DFT results

Within DFT (r2SCAN), a Ga vacancy with added 3 H near the interface of Si3N4 on the polar faces of Al0.25Ga0.75N (in Al0.25Ga0.75N, 3.2 Å from the metal-polar Al0.25Ga0.75N(0001)/Si3N4 interface (no. 1)) (remark: one site in one model; the defect moves or rebonds away from this site; not checked against measurements) is found to have a binding energy (positive if bound) relative to 3 separate atoms of interstitial H 5.8 Å into the Al0.25Ga0.75N (Fermi level at the VBM of Al0.25Ga0.75N) of 2.71 eV.